Calculated properties

the reaction Ru(tmm)(CO)3* + O* → Ru(CH2C(CH)CH2)(CO)3* + OH* on Ru(10-15), tmm: trimethylenemethane; rev-vdW-DF2 (remark: this method missed its lab check; a lower path, on which other bonds change too, may exist; only an estimate, as no saddle converged); energy barrier measured from the isolated adsorbed reactants: 1.63 eV
reaction CH3OH* + F* → CH3O* + HF* on Mo(110) precovered with 7.1 F per nm², 1.12 nm² cell; rev-vdW-DF2 (remark: this method missed its lab check on clean surfaces' barriers; the layer rearranges into a higher form than its reference, and a lower one may exist); energy barrier measured from the isolated adsorbed reactants: 0.49 eV; transition-state energy relative to that on the clean surface, both referenced to the gas phase: 0.27 eV